Compound & Space group & Case & Theory & Remark & Result \\
\hline
Ag2ZnSnS4 & C2 & - & DFT (r2SCAN) & doubtful: it includes the strain energy of another functional's geometry & total energy with respect to the I-42m-ordered phase -20.36 meV/atom \\
Sc2PdAu & P4/mmm & - & DFT (r2SCAN) & - & DOS within ~0.4 eV of E_F 0.666 states/eV per atom \\
ReSnTeS2Se & Cm & under biaxial strain of +1.5% in the (010) plane & DFT (r2SCAN) & - & a 12.67 Å; lattice parameter b 7.033 Å; unit-cell edge length c 9.272 Å; ρ 6.256 g/cm^3; average distance from each atom to its closest neighbor 2.487 Å; shortest S–neighbor distance in the first coordination shell 2.335 Å \\
ThZrTiO6 & Cm & -0.8% uniaxial strain along [100] & hybrid DFT (HSE06) & - & average volume per atom 14 Å^3/atom \\
Pb3SnO & Pm-3m & - & SCAN+rVV10 & - & average volume per atom 25 Å^3/atom \\
MgZn4S3Se2 & Imm2 & - & DFT (r2SCAN) & - & average volume per atom 21 Å^3/atom \\
TaS2 & R-3m & +1% uniaxial deformation along [0001] & DFT (LDA) & - & DOS within ~0.2 eV of E_F 0.537 states/eV per atom \\
TaMoN2 & Pmm2 & - & DFT (PBEsol) & - & average volume per atom 10 Å^3/atom \\
CaRuCuSi2 & C2 & - & DFT (PBEsol) & - & DOS within ~0.4 eV of E_F 0.469 states/eV per atom; total energy with respect to the I-4m2-ordered phase -32.84 meV/atom \\
NaCuMnSe2 & Cm & - & hybrid DFT (HSE06) & - & max. atomic spin moment m_s 4.388 μ_B \\
orthorhombic SrMoO3 & - & +6.75% [100]/[001] shear strain & AM05+U & - & DOS within ~0.2 eV of E_F 0.399 states/eV per atom \\
HfNb2WC3 & R3m & - & PET-OMat-S (machine-learned potential) & - & ΔH_f -0.6 eV per atom \\
Sc4NiPd2Zn & R-3m & - & hybrid DFT (HSE06) & - & DOS within ~0.2 eV of E_F 0.554 states/eV per atom; Voigt–Reuss–Hill shear modulus 29.30 GPa; modulus of elasticity (Hill average) 80.41 GPa; C11 154.1 GPa; C12 84.80 GPa; C13 76.07 GPa \\
SiGeS4 & I-4 & under biaxial strain of -1% in the (100) plane & DFT (PBEsol) & - & E_strained − E_unstrained 1.340 meV/atom; mean in-plane stress (negative in compression) -0.699 GPa \\
Ti2VTe4 & P-1 & under biaxial strain of +1.6% in the (001) plane & CHGNet 0.3.0 (machine-learned potential) & - & average volume per atom 24 Å^3/atom \\
Ca2MnBiO6 & C2/m & -2.4% uniaxial deformation along [010] & DFT (r2SCAN) & - & maximum distance from O to its first-shell neighbors 1.953 Å; average strain perpendicular to the loading direction 0.625 % \\